Calculated properties

We ran HSE06 with spin-orbit coupling on spinel Na₂WO₄ and found that its excess of the least direct gap over the band gap with spin-orbit coupling in HSE06 is 0.00 eV.